DFT results

When one N2 molecule in amorphous Si2N2O (at one cell's bottleneck, in a ring of 8 Si, 6 N and 2 O atoms, centred 1.54 Å from the nearest atom of the undisturbed glass, closest contact N to O 2.27 Å, at the transition state) is calculated with r2SCAN+rVV10 (remark: a learned potential made the glass; for the intact gas, which may also react with the glass), the harmonic wavenumber of the guest with the glass held still (highest mode) is 2400 cm-1, the harmonic wavenumber of the guest with the glass held still (2nd highest mode) is 480 cm-1, the harmonic wavenumber of the guest with the glass held still (3rd highest mode) is 330 cm-1, the harmonic wavenumber of the guest with the glass held still (4th highest mode) is 260 cm-1 and the harmonic wavenumber of the guest with the glass held still (5th highest mode) is 230 cm-1.

We ran PBE0-D3(BJ)//ωB97X-D3(BJ) on the post-reaction complex of the ligand exchange SiHCl3 + AlH3 → SiH2Cl2 + AlH2Cl in the gas phase (singlet) (remark: not checked against measurements) and found that its enthalpy at 298 K relative to the separated reactants is -104.6 kJ/mol.

We ran PBE0-D3(BJ) on the gas-phase reaction Si(NiPr2)(OMe)3 → Si(NHiPr)(OMe)3 + propene (remark: not checked against measurements) and found that its activation enthalpy at 298 K (one step) is 285.7 kJ/mol and its activation entropy at 298 K and 1 bar (one step) is -9 J/(mol K).

When polar orthorhombic (Pca21) Hf0.5Zr0.5O2 with Y on 6.25% of the cation sites and compensating vacancies on 1.56% of the O sites ((001) film at -3% biaxial strain, one quasi-random Hf15Zr15Y2O63 cell) is calculated with r2SCAN+rVV10, the mean Born effective charge of Y is 4.02 e, the mean Born effective charge of Hf is 5.22 e, the mean Born effective charge of Zr is 5.31 e and the mean Born effective charge of O is -2.63 e.

We ran ωB97M-V//r2SCAN+rVV10 on Pt(MeCp)Me3 adsorbed on amorphous InGaZnO4 with 6.9 OH per nm² (coverage 0.86 per nm², intact) (remark: not checked against measurements; one small patch, and a learned potential made the glass; the surface is metastable, as it has a lower form) and found that its adsorption energy (negative if bound) is -0.95 eV.

When the aqueous cleavage of the B-N bond of B(NH2)(OH)-NHB(NH2)2 (a cluster model of boron nitride) by OH⁻ (3 further explicit waters, etchant at 1 mol/L, associative path) is calculated with ωB97M-V/SMD//B3LYP-D4 (remark: this method missed its lab check), the electronic energy of the product complex relative to the separated reactants is -78.2 kJ/mol.

When Ce-doped polar orthorhombic HfO2 (Pca2₁) with Ce on 6.25% of cation sites ((111) film at -1% biaxial strain, one quasi-random Hf30Ce2O64 cell, uniform polarization reversal with the polar and spacer layers swapping roles) is calculated with HSE06 on r2SCAN+rVV10 geometries (remark: another path to the same state is lower), the computed band gap (at the transition state) is 4.15 eV.

When Sn_Si-C_O in alpha-quartz SiO2 (charge -1, spin 1/2, about C1 symmetry, nucleus: Si with 3 O at 1.62 to 1.65 Å and 1 C at 1.78 Å, 1.78 Å from the atom with the most spin) is calculated with HSE06, the net spin on the atom (in its Voronoi cell) is 0.039 electrons, the net s spin on the atom (in its PAW sphere) is -0.004 electrons, the net p spin on the atom (in its PAW sphere) is 0.001 electrons and the net d spin on the atom (in its PAW sphere) is 0.014 electrons.

We ran r2SCAN+rVV10 on a freestanding Hf0.5Zr0.5O2 membrane with (-101) faces and 10 cation layers, derived from the monoclinic P21/c polymorph (Hf and Zr in alternate planes, bare) (remark: not checked against measurements) and found that its effective coordination number in cation layer 1 (counted from the surface, mean of both faces) is 4.9, its effective coordination number in cation layer 2 (counted from the surface, mean of both faces) is 6.8, its effective coordination number in cation layer 3 (counted from the surface, mean of both faces) is 6.7, its effective coordination number in cation layer 4 (counted from the surface, mean of both faces) is 6.8 and its effective coordination number in cation layer 5 (counted from the surface, mean of both faces) is 6.8.

When the Ga_i defect in B1 MgO (in the lowest form on its migration path) is calculated with HSE06 (remark: a rival form or path lies close; not checked against measurements), the relaxation volume (charge +3, Fermi level at the valence band top) is 30.2 Å³ and the relaxation volume (charge +3, Fermi level at the conduction band bottom) is 61.1 Å³.

When a 3-layer stack of GaS in AbbA CaaC AbbA stacking (sites lettered from the bottom, anions in capitals) is calculated with LDA (remark: not checked against measurements), the mean electrostatic potential at layer 2's atoms minus layer 1's (from the bottom) is 29.4 mV and the mean electrostatic potential at layer 3's atoms minus layer 2's (from the bottom) is -29.4 mV.

When an unsupported nanowire of diameter 1.54 nm with its axis along [2-1-10], made of hexagonal WC (space group P-6m2, hexagonal) (52 atoms per repeat, as W26C26) is calculated with r2SCAN (remark: magnetic here, unlike the bulk, perhaps spuriously; functionals differ widely on its moments; its moments gain little, and may vanish with more k-points), the density of states at the Fermi level is 0.271 states/(eV atom).

When Al-doped antipolar orthorhombic Pbca Hf0.5Zr0.5O2 with 6.25% Al on the cation sites and 1.56% charge-compensating O vacancies on the O sites (clamped to the polar phase's (111) plane at +3% biaxial strain, in its own lowest orientation, one quasi-random Hf15Zr15Al2O63 cell) is calculated with HSE06 on r2SCAN+rVV10 geometries (remark: not checked against measurements), the energy relative to the monoclinic film is 50.7 meV per formula unit.

We ran HSE06 on r2SCAN geometries on an O atom (bonded to 1 In and 3 Zn; 3.08 Å from the defect) at interstitial H (charge +1; as a hydroxyl; nearest metals Zn at 2.3 Å, Ga at 2.5 Å, Zn at 2.5 Å, In at 2.6 Å and Zn at 2.9 Å) in amorphous 1:1:4 indium-gallium-zinc oxide (remark: such values missed their lab check; a learned potential made the glass; includes a lasting rearrangement of the glass) and found that its quadrupole coupling C_Q of ¹⁷O is -3.31 MHz.

When gaseous Rh(CO)4 (name: tetracarbonylrhodium) is calculated with binary-encounter-Bethe (BEB) theory on Hartree-Fock orbitals with an ωB97M-V threshold (remark: not checked against measurements; Hartree-Fock's electronic state may differ from DFT's), the electron-impact ionization rate coefficient (Maxwellian electrons, kT = 2 eV) is 4.1e-16 m³/s, the electron-impact ionization rate coefficient (Maxwellian electrons, kT = 3 eV) is 2.6e-15 m³/s, the electron-impact ionization rate coefficient (Maxwellian electrons, kT = 5 eV) is 1.5e-14 m³/s and the electron-impact ionization rate coefficient (Maxwellian electrons, kT = 10 eV) is 8.3e-14 m³/s.

When the reaction SnF4(g) + e⁻ → SnF3⁺(g) + F⁻(g) + e⁻ is calculated with CCSD(T)//ωB97X-D3(BJ) (remark: not checked against measurements), the thermochemical threshold energy at 0 K is 11.42 eV.

We ran r2SCAN+rVV10 on a ferroelectric o-phase (Pca21) Hf0.5Zr0.5O2 (001) layer between two grounded Ti-terminated TiN (111) contacts (8 cation planes thick, ordered alloy, rock-salt TiN strained to fit the film, abrupt single-domain model, polarization counted from cubic fluorite, polarized from bottom to top, with one O vacancy between cation planes 1 and 2 from the bottom, on a site that is threefold in the bulk, one per 79 Å², neutral cell, planes counted from the interface that the polarization points away from) (remark: not checked against measurements; the film became distorted at an interface) and found that its density of states at the Fermi level in cation plane 1 is 0.25 per eV per cation, its density of states at the Fermi level in cation plane 2 is 0.030 per eV per cation, its density of states at the Fermi level in cation plane 3 is 0.0038 per eV per cation, its density of states at the Fermi level in cation plane 4 is 0.00047 per eV per cation, its density of states at the Fermi level in cation plane 5 is 0.0012 per eV per cation and its density of states at the Fermi level in cation plane 6 is 0.015 per eV per cation.

When gaseous SiBr2I2 (name: dibromodiiodosilane) is calculated with binary-encounter-Bethe (BEB) theory on Hartree-Fock orbitals with an ωB97M-V threshold (remark: not checked against measurements), the total electron-impact ionization cross section at 70 eV is 19.9 Å², the total electron-impact ionization cross section at 100 eV is 18.4 Å², the total electron-impact ionization cross section at 200 eV is 13.5 Å², the total electron-impact ionization cross section at 500 eV is 7.45 Å² and the total electron-impact ionization cross section at 1000 eV is 4.40 Å².

When a free-standing (110) film of 5 cation layers cut from rock salt (Fm-3m) ZnO (bare) is calculated with r2SCAN+rVV10 (remark: not checked against measurements; unsure, as the film's gap is nearly or fully closed in r2SCAN+rVV10), the surface energy (mean of both faces) is 2.05 J/m2, the energy relative to the bulk wurtzite (P63mc) phase is 805.5 meV per cation and the magnitude of the difference between its faces' vacuum levels is 0.00 eV.

We ran harmonic transition-state theory on RPBE//rev-vdW-DF2 on loss of one Cl atom from adsorbed MoCl4 to the surface, forming MoCl3* and Cl*, on Si-terminated Mo3Si(110) (remark: it probably has a faster way to split) and found that its log10 of the forward rate constant in s⁻¹ (200 °C) is 10.9, its log10 of the forward rate constant in s⁻¹ (300 °C) is 11.3, its log10 of the forward rate constant in s⁻¹ (400 °C) is 11.5, its log10 of the backward rate constant in s⁻¹ (300 °C, per site at unit coverages) is 6.8 and its log10 of the reaction probability per collision from the gas (300 °C) is 0.0.

When an O atom (bonded to 1 In and 2 Ga; 1.61 Å from the defect) at interstitial H (charge -1; as a hydroxyl; nearest metals Ga at 2.4 Å, Ga at 2.5 Å, Ga at 2.5 Å, Ga at 2.8 Å and In at 2.9 Å) in a-InGaO (In:Ga = 1:1) is calculated with r2SCAN (remark: not checked against measurements; a learned potential made the glass; it may ionize in a larger cell; metals trap two of the electrons, and in HSE06 such forms are almost never as stable as charge +1; includes a lasting rearrangement of the glass; without the cell's charged background, about 0.2 eV higher per unit of positive charge; with the core hole its sign may differ), the initial-state O 1s binding-energy shift (relative to its element's mean in the defect-free film) is 0.14 eV and the initial-state O 1s binding-energy shift (relative to the same atom without the defect) is 0.06 eV.

We ran B3LYP-D4/C-PCM on the first transition state in the aqueous cleavage of the Ge-O bond of GeH2(SiH3)-OH (a cluster model of SiGe) by H2O2 (keeping its O-O bond) (3 further explicit waters, etchant at 1 mol/L, associative path; at this point: Ge-O forms and 2 H transfers) and found that its Ge-O distance (bond to the leaving group) is 1.985 Å, its magnitude of the imaginary frequency is 210 cm-1, its Ge-O distance (forming bond) is 2.154 Å and its angle between the forming bond and the bond to the leaving group is 168 degrees.

We ran scalar-relativistic r2SCAN on an isolated pair of neutral Be and Cd atoms (lowest electronic state found, spin-unrestricted) and found that its net number of unpaired spins (0.4 Å apart) is 2, its net number of unpaired spins (0.45 Å apart) is 2, its net number of unpaired spins (0.5 Å apart) is 2, its net number of unpaired spins (0.6 Å apart) is 2, its net number of unpaired spins (0.7 Å apart) is 2 and its net number of unpaired spins (0.8 Å apart) is 2.

When cleavage along the (110) plane of cubic PbS (space group Fm-3m, cubic) (cut between atomic planes 2.11 Å apart, with Pb and S outermost on both sides) is calculated with r2SCAN, the traction (at a rigid opening of 0.15 Å) is 3.63 GPa, the traction (at a rigid opening of 0.3 Å) is 5.87 GPa, the traction (at a rigid opening of 0.45 Å) is 7.04 GPa, the traction (at a rigid opening of 0.6 Å) is 7.46 GPa, the traction (at a rigid opening of 0.64 Å) is 7.48 GPa and the traction (at a rigid opening of 0.8 Å) is 7.26 GPa.

When gaseous HfOI (name: iodooxohafnium) is calculated with r2SCAN-D4//ωB97X-D3(BJ) (remark: not checked against measurements; probably a little low, as the bonds to iodine come out too short), the vertical electron affinity is 1.61 eV and the anion vertical detachment energy is 1.78 eV.

When interstitial Y in diamond cubic Si (space group Fd-3m) (net spin 0 μB at charge +3 and 1 μB at charge +2) is calculated with HISS + one-dimensional multiphonon theory with HSE06 coupling (remark: other routes probably dominate; such values missed their lab check badly, and real capture can be far faster), the direct multiphonon capture cross-section at 300 K (hole capture at charge +2) is 3.1e-22 cm².

When Sr-site-substituted SrTiO3 in the perovskite structure (3 Ba per 4 f.u.) (lowest arrangement found, (110) film clamped to the lattice of SrRuO3, space group Pmm2, pseudocubic axes a ≤ b) is calculated with PBEsol on r2SCAN+rVV10 geometries (remark: not checked against measurements; for one orientation of the dopants), the mean Born effective charge of Ba along a is 2.81 e, the mean Born effective charge of Ba along b is 2.81 e, the mean Born effective charge of Ba along c is 2.76 e, the mean Born effective charge of Sr along a is 2.61 e, the mean Born effective charge of Sr along b is 2.61 e and the mean Born effective charge of Sr along c is 2.59 e.

We ran LDA on an anatase cell of 16 TiO2 units with 2 of its O sites occupied by N and 1 left vacant (lowest arrangement found, stress-free, space group Pm, the ideal anatase cell's axes a ≤ b) (remark: the same calculation in PBEsol on the r2SCAN+rVV10 structure missed its lab check) and found that its optical permittivity along a is 6.70, its optical permittivity along b is 6.79 and its optical permittivity along c is 6.36.

When the MoO(OH)I2* fragmentation step giving MoOI2* + OH* on an Mo(111) slab is calculated with harmonic transition-state theory on r2SCAN+rVV10//rev-vdW-DF2 (remark: the same calculation in rev-vdW-DF2 missed its lab check on barriers; a bond is so stretched that an adsorbate may be little more than its pieces; the barrier may be far too high, as the path may not begin at the reactant's lowest pose; only an estimate, as no saddle converged), the log10 of the backward rate constant in s⁻¹ (300 °C, per site at unit coverages) is 3.9.

When rutile TiO2 with 1 Ce for Ti in 8 formula units (stress-free, space group P1, the ideal rutile cell's axes a ≤ b) is calculated with LDA (remark: not checked against measurements; functionals disagree on how polar it is; the cell is polar, so this may be a frozen ferroelectric's response; undoped rutile TiO2 comes out much too soft; includes local shifts around the defects), the ionic polarization from formal charges is 3.4 μC/cm².

When In/Nb co-doped orthorhombic Pbcn HfO2 with 6.25% In and 6.25% Nb on the cation sites (stress-free, one quasi-random Hf28In2Nb2O64 cell) is calculated with HSE06 on r2SCAN+rVV10 geometries (remark: not checked against measurements), the energy relative to the polar Pca21 phase is -21.5 meV per formula unit.

When the gas-phase abstraction WCl5 + SiCl3 → WCl4 + SiCl4 is calculated with PBE0-D3(BJ)//ωB97X-D3(BJ) (remark: the same calculation in ωB97M-V missed its lab check on transition metals' reaction enthalpies; strong spin-orbit coupling is left out), the reaction enthalpy at 298 K is -188.8 kJ/mol.